First-principles data

With LAK on r2SCAN geometries, we obtain for an O atom (bonded to 1 Ga and 2 Zn; to 1 In, 1 Ga and 2 Zn without the defect; 2.96 Å from the defect) at an O vacancy holding one H (charge +1; as H on metal; the missing O was bonded to 1 Ga and 2 Zn; nearest metals Ga at 1.7 Å, Zn at 2.2 Å, Zn at 2.3 Å, Ga at 3.2 Å and Ga at 3.4 Å) in amorphous InGaZnO₄ (remark: such values missed their lab check; a learned potential made the glass; the sign means little, as η is near 1) a ¹⁷O quadrupole coupling constant (C_Q) of 3.39 MHz.